{"compound": "AlB4N5", "space_group": "I-4m2", "system": "(001) biaxial strain, ε = -0.75%", "method": "DFT-PBEsol", "minimum optical phonon frequency ω_min at the Γ point (imaginary modes negative) [cm^-1]": 240.8, "average high-frequency dielectric constant": 4.787, "direction-averaged n(0)": 2.188, "signed birefringence (nε − nω)": 0.018}
{"compound": "AgNbTaCl12", "space_group": "P1", "method": "r²SCAN+D3(BJ)", "heat of formation [eV/atom]": -1.36}
{"compound": "ScYRb2Se4", "space_group": "P2/m", "system": "uniaxially strained by +2.4% along [001], zero transverse strain", "method": "DFT (r2SCAN)", "avg. NN distance rNN [Å]": 2.963, "shortest Sc nearest-neighbour distance [Å]": 2.785, "distance from scandium to the furthest atom in its first coordination sphere [Å]": 2.789}
{"compound": "Nb2Se", "space_group": "P4/nmm", "method": "rVV10", "minimum optical phonon frequency ω_min at the Γ point (imaginary modes negative) [cm^-1]": 50.89}
{"compound": "VTi3CN3", "space_group": "P4mm", "method": "PET-MAD-S 1.6 (machine-learned potential)", "remark": "without LO-TO splitting", "highest optical phonon frequency at Γ [cm^-1]": 607}
{"compound": "Sc2Se3", "space_group": "C2/m", "method": "r²SCAN0", "calculated direct band gap [eV]": 3.116, "experiment": "Sc2Se3 (Fddd): band gap 2.13 eV"}
{"compound": "RuRh2Pt", "space_group": "I-4m2", "system": "+1.5% uniaxial strain along [001]", "method": "DFT (r2SCAN)", "mean atomic volume [Å³/atom]": 14.1}
{"compound": "Mg2Cu3S4Te", "space_group": "R3m", "system": "+1.5% uniaxial strain along [0001]", "method": "hybrid DFT (HSE06)", "mean atomic volume [Å³/atom]": 21.3}
{"compound": "CdZn3Se3Te", "space_group": "Cm", "system": "-3% uniaxial strain along [001]", "method": "MN12-SX", "calculated direct band gap [eV]": 1.349}
{"compound": "AlRu2Si", "space_group": "Fm-3m", "system": "+0.5% strain applied along the [110] axis", "method": "DFT-PBEsol", "mean atomic volume [Å³/atom]": 12.6}
{"compound": "V2WC3", "space_group": "Amm2", "method": "DFT (r2SCAN)", "N(E) within ~0.2 eV of EF [states/eV per atom]": 0.470, "spin polarization near the Fermi level [%]": -27.06, "largest local magnetic moment (spin contribution) [Bohr magnetons]": 0.548, "direction-averaged Drude plasma frequency [eV]": 3.709, "⟨ρλ⟩ (orientational average) [10⁻¹⁶ Ω m²]": 12.74}
{"compound": "HfTaNbAu", "space_group": "I4/mmm", "method": "MS1", "mean atomic volume [Å³/atom]": 18.1}
{"compound": "ordered Ta1.5Nb0.5WZn", "space_group": "I4mm", "method": "DFT (r2SCAN)", "crystal density [g/cm3]": 14.35, "avg. NN distance rNN [Å]": 2.770, "a [Å]": 4.638, "lattice parameter c [Å]": 12.20, "average bond length from Nb to its 14 closest atoms [Å]": 2.961, "average bond length from Ta to its 14 closest atoms [Å]": 2.958}
{"compound": "GeSn2", "space_group": "P3m1", "system": "+4.5% strain applied along the [0001] axis", "method": "DFT-PBEsol", "remark": "without LO-TO splitting", "highest optical phonon frequency at Γ [cm^-1]": 211}
{"compound": "BiInS", "space_group": "C2/m", "method": "rVV10", "mean atomic volume [Å³/atom]": 30.6}
{"compound": "Cd2Zn4Te5Se", "space_group": "Cm", "method": "PET-MAD-S 1.6 (machine-learned potential)", "K0 [GPa]": 45}